Simulation summary

Task: estimate the r²SCAN result for the zirconium aluminum selenide Zr2AlSe [Cmcm].
Answer: field gradient Vzz (Al) 0.39 ×10²¹ V/m², field gradient's asymmetry (Al) 0.94, quadrupole coupling size (Al) 1.40 MHz, highest NQR line (Al) 0.373 MHz, field gradient Vzz (Se) 1.16 ×10²¹ V/m² and field gradient's asymmetry (Se) 0.20

Q: What does r²SCAN+rVV10 give for the barium lead manganese selenide BaPbMnSe3 [Cmcm]?
A: The field gradient Vzz (Ba) is -3.86 ×10²¹ V/m², the field gradient's asymmetry (Ba) is 0.28, the quadrupole coupling size (Ba) is 22.0 MHz, the highest NQR line (Ba) is 11.1 MHz, the field gradient Vzz (Pb) is 4.04 ×10²¹ V/m² and the field gradient's asymmetry (Pb) is 0.31.

Q: What does r²SCAN give for Fe2Pt8Au [C2/m]?
A: The field gradient Vzz (Fe) is -1.45 ×10²¹ V/m² and the field gradient's asymmetry (Fe) is 0.57.

Task: estimate the r²SCAN+rVV10 result for TiMo2Te6 [C2/m].
Answer: field gradient Vzz (Ti) -2.77 ×10²¹ V/m², field gradient's asymmetry (Ti) 0.58, quadrupole coupling size (Ti) 16.6 MHz, highest NQR line (Ti) 3.42 MHz, field gradient Vzz (Mo) -8.33 ×10²¹ V/m² and field gradient's asymmetry (Mo) 0.35

Task: estimate the r²SCAN+U result for olivine-type NiPO4.
Answer: field gradient Vzz (Ni) 1.76 ×10²¹ V/m², field gradient's asymmetry (Ni) 0.47, quadrupole coupling size (Ni) 6.89 MHz, highest NQR line (Ni) 3.57 MHz, field gradient Vzz (P) 1.75 ×10²¹ V/m² and field gradient's asymmetry (P) 0.54

Task: estimate the r²SCAN result for the zirconium rhodium palladium boride Zr2Rh4Pd2B [I4/mmm].
Answer: field gradient Vzz (Pd) -3.83 ×10²¹ V/m², field gradient's asymmetry (Pd) 0.00, quadrupole coupling size (Pd) 61.2 MHz, highest NQR line (Pd) 18.4 MHz, field gradient Vzz (B) 0.56 ×10²¹ V/m² and field gradient's asymmetry (B) 0.00

Task: estimate the r²SCAN result for the zirconium oxide Zr6O [P-31c].
Answer: field gradient Vzz (Zr) -5.06 ×10²¹ V/m², field gradient's asymmetry (Zr) 0.79, quadrupole coupling size (Zr) 21.5 MHz, highest NQR line (Zr) 5.90 MHz, field gradient Vzz (O) -0.22 ×10²¹ V/m² and field gradient's asymmetry (O) 0.00

Q: What does r²SCAN+rVV10 give for NH4La(C2O4)2 [P21/c]?
A: The field gradient Vzz (N) is 0.78 ×10²¹ V/m², the field gradient's asymmetry (N) is 0.49, the quadrupole coupling size (N) is 0.388 MHz, the highest NQR line (N) is 0.338 MHz, the field gradient Vzz (La) is 9.73 ×10²¹ V/m² and the field gradient's asymmetry (La) is 0.33.

Q: What does r²SCAN+rVV10 give for the rubidium sodium titanium sulfide RbNaTiS3 [Cmcm]?
A: The field gradient Vzz (Rb) is 4.50 ×10²¹ V/m², the field gradient's asymmetry (Rb) is 0.59, the quadrupole coupling size (Rb) is 14.5 MHz, the highest NQR line (Rb) is 7.67 MHz, the field gradient Vzz (Na) is 0.37 ×10²¹ V/m² and the field gradient's asymmetry (Na) is 0.83.

Q: What does r²SCAN give for N1 Nb2 O5 Sr2 [P4/mmm]?
A: The field gradient Vzz (Nb) is -6.09 ×10²¹ V/m², the field gradient's asymmetry (Nb) is 0.00, the quadrupole coupling size (Nb) is 47.1 MHz, the highest NQR line (Nb) is 7.85 MHz, the field gradient Vzz (N) is -3.80 ×10²¹ V/m² and the field gradient's asymmetry (N) is 0.00.

Q: What does r²SCAN+rVV10 give for C6 Fe1 N6 Sn2 [P-3]?
A: The field gradient Vzz (N) is -3.71 ×10²¹ V/m², the field gradient's asymmetry (N) is 0.17, the quadrupole coupling size (N) is 1.83 MHz and the highest NQR line (N) is 1.45 MHz.

Q: What does r²SCAN+rVV10 give for NH4HCO3 [Pccn]?
A: The field gradient Vzz (C) is 2.79 ×10²¹ V/m², the field gradient's asymmetry (C) is 0.58, the field gradient Vzz (N) is -0.46 ×10²¹ V/m², the field gradient's asymmetry (N) is 0.84, the quadrupole coupling size (N) is 0.225 MHz and the highest NQR line (N) is 0.216 MHz.

Q: What does r²SCAN+rVV10 give for the cesium mercury protactinium chloride CsHgPaCl6 [P-31c]?
A: The field gradient Vzz (Cl) is 3.43 ×10²¹ V/m², the field gradient's asymmetry (Cl) is 0.84, the quadrupole coupling size (Cl) is 6.77 MHz and the highest NQR line (Cl) is 3.76 MHz.

Q: What does r²SCAN give for tetragonal SrBi2Ta2O9?
A: The field gradient Vzz (Sr) is 1.27 ×10²¹ V/m², the field gradient's asymmetry (Sr) is 0.00, the quadrupole coupling size (Sr) is 9.39 MHz, the highest NQR line (Sr) is 1.57 MHz, the field gradient Vzz (Bi) is -21.0 ×10²¹ V/m² and the field gradient's asymmetry (Bi) is 0.00.

Q: What does r²SCAN give for C1 K3 O7 P1 Sr1 [P21/m]?
A: The field gradient Vzz (Sr) is 6.13 ×10²¹ V/m², the field gradient's asymmetry (Sr) is 0.40, the quadrupole coupling size (Sr) is 45.2 MHz, the highest NQR line (Sr) is 7.44 MHz, the field gradient Vzz (C) is 3.10 ×10²¹ V/m² and the field gradient's asymmetry (C) is 0.04.

Q: What does r²SCAN give for O6 Te1 Tl6 [R-3]?
A: The field gradient Vzz (Tl) is 23.6 ×10²¹ V/m², the field gradient's asymmetry (Tl) is 0.76, the field gradient Vzz (Te) is 0.38 ×10²¹ V/m², the field gradient's asymmetry (Te) is 0.00, the field gradient Vzz (O) is 9.73 ×10²¹ V/m² and the field gradient's asymmetry (O) is 0.13.